{"compound": "La2MnIr3Si4", "space_group": "No. 115", "system": "neutral Mn_{La}, 30-atom cell", "method": "DFT (r2SCAN)", "mean outward relaxation of the nearest neighbours around the defect [angstrom]": -0.045, "largest displacement magnitude among host-lattice atoms [angstrom]": 0.128}
{"compound": "Ir2Cu3Al3", "space_group": "No. 156", "system": "neutral v_{Al} (9-fold site), 32-atom cell", "method": "DFT (r2SCAN)", "mean outward relaxation of the nearest neighbours around the defect [angstrom]": -0.023, "largest displacement magnitude among host-lattice atoms [angstrom]": 1.711}